Computed values

crystal & space group & case & functional & remark & result \\
\hline
titanium disilicide & Cmcm, No. 63 & diffusion of interstitial H, at the highest saddle for diffusion within the (010) plane, H next to 1 Ti and 3 Si & DFT (r2SCAN) & - & q$_{Bader}$(H) -0.62 e; H Bader volume 4.4 Å^3 \\
an O vacancy near the interface of SiO2 on Si0.5Ge0.5(001) strained to Si & - & 0.7 Å into the amorphous SiO2 from interface 2, at a site bonded to 2 Si & hybrid DFT (HSE06) & one site in one model; this method missed its lab check & isotropic 29Si hyperfine parameter at the most spin-polarized atom in charge state +1 -428.1 MHz \\
reaction of the OH⁻ anion with Ge(OH)$_{3}$–OGeH$_{3}$ (model compound for GeO$_{2}$) that cleaves the Ge–O linkage in water & - & 3 further explicit waters, etchant at 1 mol/L, associative path & PBE0-D3(BJ)/SMD//B3LYP-D4 & this method missed its lab check & Gibbs energy of activation at 25 °C taken as the largest increase from the reactants or any preceding minimum 38.9 kJ mol⁻¹; common logarithm of the transition-state theory (TST) rate per bond per second in 1 molar etchant at 25 °C 6.0 \\
wurtzite Zn$_{0.67}$Mg$_{0.33}$O doped with Y (12.5% of cation sites), charge-compensated by cation vacancies (6.25% of cation sites) & - & stress-free, one quasi-random Zn23Mg16Y6O48 cell & DFT (PBEsol) & not checked against measurements & thickness coupling coefficient kt² 14.4 % \\
interstitial In in amorphous Si$_{4}$O$_{5}$N$_{2}$ & - & charge +1, mean over cells & DFT (r2SCAN) & a learned potential made the glass & Bader charge on the indium (In) atom before migration 0.83 e; net spin moment at the start of migration 0 μ_B; nearest-neighbour distance of In in the initial state of migration 2.51 Å; lattice strain energy of the amorphous network before the migration jump 0.41 eV \\
N-modified Ru(0001) (adatom coverage 0.25 ML) & - & - & RPBE & the added element's arrangement is assumed & WF 5.14 eV \\
InGaZnO$_{4}$ (amorphous) & - & O atom (bonded to 1 In and 3 Zn; 3.61 Å from the defect) at an O vacancy holding one H (charge -1; as H on metal; the missing O was bonded to 2 Ga and 1 Zn; nearest metals Ga at 1.6 Å, Zn at 1.6 Å, Ga at 1.9 Å, Zn at 3.6 Å and Ga at 3.8 Å) & DFT (r2SCAN) & such values missed their lab check; a learned potential made the glass; metals trap two of the electrons, and in HSE06 such forms are almost never as stable as charge +1; includes a lasting rearrangement of the glass & ¹⁷O QCC (C_Q) 0.83 MHz; electric-field-gradient (EFG) asymmetry η 0.19 \\
SiH$_{2}$OH* → SiHOH* + H* on Ru/Si-terminated RuSi(110) with the CsCl structure & - & - & RPBE//rev-vdW-DF2 & not checked against measurements & surface reaction energy ΔE, each adsorbate in its own cell 0.27 eV \\
the aqueous conversion of [La(OH)4(H2O)2]⁻ (octahedral, singlet) to [La(OH)4(H2O)]⁻ (trigonal bipyramidal, singlet) & - & balanced by liquid water & ωB97M-V/SMD//B3LYP-D4 with 12 explicit outer waters and a learned potential's vibrations & not checked against measurements; unsure by about 10 kJ/mol & Gibbs energy change under standard-state conditions at 25 °C 15.0 kJ mol⁻¹ \\
AlCl3 adsorbed on bare amorphous Al2O3 & - & coverage 0.90 per nm², intact & RPBE-D3//r2SCAN+rVV10 & not checked against measurements; partly dissociated, with a bond stretched by over 18%; one small patch, and a learned potential made the glass; counts from the monomer, though the vapour can be largely dimers; a bond of the surface opens & E$_{slab}$+ads − E$_{slab}$ − E$_{ads}$,free -3.15 eV \\
the gas-phase reaction AlMe2(iPr) → AlMe2 + iPr & - & - & PBE0-D3(BJ) & not checked against measurements & bond dissociation energy at 298 K (as an enthalpy) 281.0 kJ mol⁻¹; reaction entropy change at 298 K, 1 bar 169 J/(mol K) \\
bare Cu(111) & - & reaction [C6H8]H* + RuO4 → [C6H8]ORuO2(OH)* at a full inhibitor layer of 1-hexyne (bound by BuCCH → C6H9* + ½ H2; 6.1 per nm²), 1.48 nm² cell & r2SCAN+rVV10 & not checked against measurements & reaction energy to the adsorbed products, relative to the separated reactants -1.40 eV \\
F-adsorbed Si(100) (θ = 3.4 F/nm², clean starting surface: p(2×2), buckled dimers) & - & reaction F(g) → F(surface), 1.18 nm² cell & rev-vdW-DF2//r2SCAN+rVV10 & r2SCAN+rVV10 missed its lab check on metals & mean reaction energy between zero coverage and this coverage -5.77 eV \\
fluorine transfer from adsorbed SiF$_{2}$I to the Si-terminated (10$\bar{1}$1) surface of hexagonal MoSi$_{2}$ to form adsorbed SiFI & - & - & harmonic transition-state theory on rev-vdW-DF2 & this method missed its lab check on barriers; the surface itself rearranges & log10 of the reverse reaction rate per site in s⁻¹ at unit coverages and 300 °C 10.1 \\
unsupported ($\bar{1}$11) nanosheet comprising 5 cationic layers of m-Hf$_{0.5}$Zr$_{0.5}$O$_{2}$ (P21/c) & - & Hf and Zr in alternate planes, with 1 H2O taken up on each face per 44 Å² cell & PBEsol on r2SCAN+rVV10 geometries & not checked against measurements & energy above the monoclinic bulk (space group P21/c), with H$_{2}$O referenced to the free molecule at 0 K 167.1 meV per cation \\
(Al, Si)-codoped Pbcn HfO$_{2}$ with 6.25% Al and 3.12% Si on the cation sublattice and 1.56% compensating vacancies on the O sublattice & - & stress-free, one quasi-random Hf29Al2SiO63 cell & r2SCAN+rVV10 & - & effective CN of O 2.8; mean bond distance of O to its bonded neighbours 2.048 Å \\
amorphous SiO2 of low density & - & reaction Si-O + H2O → Si-OH + H-O of one molecule with one Si-O bond, at one 1.63 Å bond picked as typical, with the attacked Si bonded to 4 O, and the leaving O to 2 Si at an angle of 136° to the bond & r2SCAN+rVV10 & this method missed its lab check on reaction energies; the glass is a bond-switching model & Δ$_{r}$G at 25 °C and gas partial pressures of 1 bar each 0.87 eV; Δ$_{r}$G at 400 °C and gas partial pressures of 1 bar each 1.46 eV; Δ$_{r}$G at 900 °C and gas partial pressures of 1 bar each 2.19 eV \\
HfNi$_{2}$Si$_{2}$ & I4/mmm, No. 139 & - & DFT (r2SCAN) & not checked against measurements & area fraction of open FS sheets 91 %; contribution of closed hole sheets to the total Fermi surface area 9 % \\
WCl$_{6}$ adsorbate on W(110) & - & - & RPBE//rev-vdW-DF2 & the same calculation in rev-vdW-DF2 missed its lab check on binding energies; some starts fell apart, so it may be short-lived & Gibbs adsorption energy within the harmonic approximation at 200 °C and 10 Pa -0.43 eV; Gibbs adsorption energy within the harmonic approximation at 300 °C and 10 Pa -0.19 eV; Gibbs adsorption energy within the harmonic approximation at 400 °C and 10 Pa 0.04 eV \\
solid Ga(C10H18N3)H2 (C10H18N3 has SMILES CN(C)Cc1ccc(CN(C)C)[n-]1) & - & molecular crystal, space group P21/c, 4 formula units per primitive cell, hypothetical packing copied from the Al analogue & rev-vdW-DF2 & this method missed its lab check on differences between like compounds; this functional's sublimation energies depend on the pseudopotentials & static sublimation energy without vibrational contributions 95.7 kJ mol⁻¹; Δ$_{sub}$H at 298 K (approximated by static Δ$_{sub}$E − 2RT) 90.7 kJ mol⁻¹; energy cost of breaking up the lattice into free molecules without geometry relaxation 99.2 kJ mol⁻¹; energy of the gas-phase optimised molecule relative to the isolated molecule in its crystal conformation -3.5 kJ mol⁻¹ \\
clean Si-Co-Si trilayer-terminated CoSi$_{2}$(111) & - & F atom (bonded to C) of intact adsorbed CF, coverage 0.91 per nm² & PBEsol ΔSCF on r2SCAN+rVV10 geometries & not checked against measurements; at best metastable, as a reacted form is lower; a bond of the surface opens & F 1s core-level shift (CLS) from F bound to H in gas-phase HF after conversion to the vacuum scale by adding the adsorbate-free surface's work function -4.14 eV \\
gaseous AlCl(OtBu) & - & name: (tert-butoxo)chloroaluminium & ωB97M-V//ωB97X-D3(BJ) & - & Al 3s weight in the hole orbital created by vertical ionization 48 %; Al 3p weight in the hole orbital created by vertical ionization 25 %; Cl 3p weight in the hole orbital created by vertical ionization 14 %; contribution from outside the free atoms' occupied shells to the orbital emptied by vertical ionisation 6 %; root-mean-square radius of the orbital emptied on vertical ionisation 1.8 Å \\
H$_{3}$O⁺-promoted acid hydrolysis of the Si-F bond of the halogen-etched Si model cluster SiH(SiH$_{3}$)$_{2}$-F in water & - & 3 further explicit waters, etchant at 1 mol/L, associative path & ωB97M-V/SMD//B3LYP-D4 & this method missed its lab check; no saddle was found, so a constrained structure stands in for it; probably too high, as the hydronium must stay beside the bond & G(TS1) − G(separated reactants) for Si–O formation at 25 °C 71.8 kJ mol⁻¹ \\
aqueous [TeCl(OH)$_{3}$(H$_{2}$O)$_{2}$] complex & - & distorted octahedral, singlet & ωB97M-V/SMD//B3LYP-D4 with no outer waters & - & WBI(Te–Cl) 0.33; lowest Wiberg index between tellurium and a hydroxo ligand 0.68; max Wiberg BO for Te–hydroxo bonds 0.73; WBI(Te–OH₂) 0.09 \\
water-induced Si–Si bond scission in the Si(SiH$_{3}$)(OH)$_{2}$-SiH$_{3}$ cluster model of silicon in aqueous solution & - & 3 further explicit waters, in pure water, direct path with no adduct & LC-ωPBE-D3(BJ)/SMD//B3LYP-D4 & this method missed its lab check & Gibbs free energy of association of the separated reactants into the reactant complex at 25 °C 10.3 kJ mol⁻¹; Gibbs free energy of TS1 (Si–O formation, Si–Si cleavage and H transfer) relative to the separated reactants at 25 °C 101.0 kJ mol⁻¹; Gibbs free energy of the intermediate (bond cleaved, new group on the central atom) relative to the separated reactants at 25 °C 87.5 kJ mol⁻¹; relative Gibbs energy of TS2 (hydrogen transfer, 25 °C, separated reactants as zero) 84.6 kJ mol⁻¹; relative Gibbs energy of the post-reaction complex (25 °C, separated reactants as zero) -87.2 kJ mol⁻¹ \\
the reaction Ni(NO)* → Ni* + NO* on Ni-terminated δ-Ni2Si(100) (axes b < a < c) & - & - & r2SCAN+rVV10//rev-vdW-DF2 & this method puts whole depositions too far uphill & surface reaction energy ΔE, each adsorbate in its own cell 0.12 eV \\
polar orthorhombic (Pca21) ZrO2 with Ce on 25% of the cation sites & - & stress-free, one quasi-random Zr24Ce8O64 cell, uniform polarization reversal through the tetragonal structure & HSE06 on r2SCAN+rVV10 geometries & not checked against measurements; the polar phase is strongly distorted; the path passes a structure below both polar states & switching barrier E$_{b}$ 4.0 meV per formula unit \\
Sc(C$_{4}$H$_{4}$O$_{6}$)(H$_{2}$O)$_{4}$⁺ (aq) & - & pentagonal bipyramidal, singlet, ligand bound by 1 alcohol OH and 2 carboxyl O, protonated at alcohol O and coordinated alcohol O; ligand, in any protonation state: L-tartrate & ωB97M-V/SMD//B3LYP-D4 with no outer waters & - & HOMO energy -10.018 eV; LUMO energy level (E$_{LUMO}$, potentially a diffuse state) 0.419 eV; continuum solvation free energy ΔG$_{solv}$ -534.0 kJ mol⁻¹; dipole moment relative to the centre of mass 30.37 D \\
Mo(110) at a terrace loading of 0.9 Cl/nm² & - & etch step *MoO2 + *Cl → MoO2Cl(g) (the Mo is an adatom, and takes Cl from the terrace), 1.12 nm² cell & RPBE//r2SCAN+rVV10 & not checked against measurements; no saddle was found; the open-shell product is less sure & ΔE‡ 4.17 eV \\
gas-phase EI fragmentation pathway CH$_{2}$FCl + e⁻ → CH$_{2}$F + Cl⁺ + 2e⁻ & - & - & CCSD(T)//ωB97X-D3(BJ) & - & thermochemical threshold at 0 K 16.47 eV \\
interfacial O vacancy in the SiO$_{2}$/Si(001) model 3 & - & 2.7 Å into the amorphous SiO2 from interface 1, at a site bonded to 2 Si & hybrid DFT (HSE06) & one site in one model; one charge is only metastable; not converged with the cell's size; this method missed its lab check & energy of the +2/0 charge transition level above the valence-band maximum of silicon -1.59 eV; thermodynamic transition level (+2/0), energy below the conduction band minimum of Si 2.71 eV; E$_{t}$ − E$_{v}$ (+2/0), a-SiO$_{2}$ 2.01 eV; CTL (+2/0) depth below the a-SiO$_{2}$ CBM 5.47 eV \\
initially clean m-ZrO$_{2}$($\bar{1}$11) with an adsorbed HBr density of 6.8 × 10¹⁴ cm⁻² & - & reaction HBr(g) → HBr(surface, split or whole), 1.33 nm² cell & RPBE//r2SCAN+rVV10 & not checked against measurements; a rebuilt layer, which a real surface needn't reach & mean reaction energy between zero coverage and this coverage -0.54 eV; mean energy change of the reaction on going from 5.3 nm⁻² to this coverage 0.43 eV \\